DFT results

cubic CoAl in Pm3̄m, randomly distributed substitutional Co on Al sites, starting from ferromagnetic order, with defects on 12% of aluminum positions, or 6.1 out of 100 sites in the crystal by LDA on PBEsol geometries => density of states at the Fermi level 0.76 states/(eV atom)
tetragonal WSi₂ in I4/mmm, randomly distributed substitutional Si on W sites, 12.2 defects per 100 lattice sites, i.e. 37% of the W sublattice by DFT-PBEsol (remark: the lattice partly rebuilt itself on relaxing) => density of states at the Fermi level 0.30 states/(eV atom)
orthorhombic RhSi in Pnma, anti-site disordering, long-range atomic order 0.76, ordered limit 1, random limit 0 by r²SCAN on PBEsol geometries (remark: the lattice partly rebuilt itself on relaxing; a cell changed shape, which a film might not allow) => density of states at the Fermi level 0.35 states/(eV atom), energy above the perfect crystal 0.227 eV/atom
cubic NiAl in Pm3̄m, suspended (111)-oriented film, 1.07 nm in thickness,, 13 atomic planes thick, aluminum outermost on each side by DFT-r2SCAN => density of states at the Fermi level 0.250 states/(eV atom)